formula	space group	functional	result
Hf1 O6 V2	P42/mnm	r²SCAN+U	shear modulus 116 GPa; Young's modulus 301 GPa
Al2 Li3 Zn1(110) surface	P21/m	DFT (r2SCAN)	work function 3.0 eV